Compound & Space group & Method & Bulk modulus B0 [GPa] \\
\hline
rhombohedral LaAsO3 & R3m & DFT-LDA & 48 \\
tetragonal Ca3AsBrCl2 & P4/mmm & GAM & 35 \\
monoclinic Ca3In2As4 & C2/m & PET-OMat-S (machine-learned potential) & 34 \\
tetragonal LaZr2N3 & I4/mmm & MACE-MPA-0 (machine-learned potential) & 175 \\
monoclinic Pd5Pb & C2/m & DFT (PBEsol) & 175 \\
LiAgAl2Te2Se2 & C2 & DFT (PBEsol) & 43 \\
LiZn2GaS4 & I-42m & optB88-vdW & 59 \\
monoclinic HfZr3O2 & C2/m & DFT (PBEsol) & 172 \\
Zn3CdAs4P4 & P1 & PET-MAD-S 1.6 (machine-learned potential) & 48 \\
Rb2AlH5 & P4/mmm & HSE06 hybrid DFT & 20 \\
orthorhombic Ag2HgSiSe2Te2 & Fmm2 & PET-OMAD-S (machine-learned potential) & 48 \\
TlIn4I5 & Immm & DFT (PBEsol) & 18 \\